First-principles data

MnBGe (P21/m, monoclinic) was studied in DFT-LDA, where its density of states within about 0.2 eV of the Fermi energy equals 0.262 states/eV per atom.

Within rev-vdW-DF2, Ti2Se3Te (P3m1, trigonal) (lattice parameters set to Mo2Se3Te values) is found to have a density of states within about 0.2 eV of the Fermi energy of 0.687 states/eV per atom.

Within mBEEF, AuAg2Bi4 (C2/m, monoclinic) is found to have a density of states within about 0.2 eV of the Fermi energy of 0.391 states/eV per atom.

Within LDA+SOC, VCrIr6 (P4/mmm) is found to have a density of states within about 0.2 eV of the Fermi energy of 0.812 states/eV per atom, a max. atomic spin moment m_s of 1.387 Bohr magnetons and a maximum absolute m_orb over all atomic sites of 0.025 Bohr magnetons.